Calculated properties

Formula  Space group  Case  Functional  Remark  Valence band maximum below the vacuum level [eV]
NaVO3  Cc  (010) surface  r2SCAN+rVV10  -  7.0
CaZrAs2O8(100) slab  #119  -  r2SCAN meta-GGA  -  7.8
AlC2P(001) slab  #122  -  r2SCAN meta-GGA  -  5.1
V2NbBi2RbCs2O12(010) slab  #15  -  GGA-PBEsol  -  5.0
BaV4O11 (barium vanadium oxide)  #36  (110) surface plane  r2SCAN+U  -  8.6
neodymium oxychloride(001) slab  #129  -  r2SCAN+rVV10  4f levels left out  7.5
NaAlSi6OC4N14(10-2) slab  #4  -  r2SCAN meta-GGA  -  5.9
Nb2TaCs3O6F6(010) slab  #7  -  r2SCAN meta-GGA  -  4.2
Cs2HfO3 (cesium hafnium oxide)  #64  (010) surface plane  r2SCAN meta-GGA  -  3.8
Cu2Be13Te14  P2221  (170) surface  r2SCAN+rVV10  -  4.9
Cs2GeCl2F2(010) slab  #62  -  r2SCAN+rVV10  -  5.6
Be9O6N2  P63/mmc  (10-10) surface  r2SCAN meta-GGA  -  5.2